DFT results

HSE06+D3(BJ) predicts that an I dopant on a Te site (site 1 of 3) in ZrTe₃ [P2₁/m, No. 11] (1/24 substitution) has a density of states within about 0.4 eV of the Fermi level of 0.212 states/eV per atom. TM predicts that Mg₄PdPtH₈ [Cmmm, No. 65] has a density of states within about 0.4 eV of the Fermi level of 0.097 states/eV per atom.